DFT results

* NaMoO<sub>3</sub>(OH)·H<sub>2</sub>O (space group P2<sub>1</sub>): r2SCAN+rVV10 theoretical band gap E<sub>g</sub> 2.77 eV
* LiRaF<sub>3</sub> (lithium radium fluoride) (space group Pm-3m): HSE06 optical permittivity ε<sub>opt</sub> 2.48, frequency of the lowest-lying optic mode at the zone centre 119 1/cm, highest optical phonon frequency for q → 0 including the nonanalytic term 460 1/cm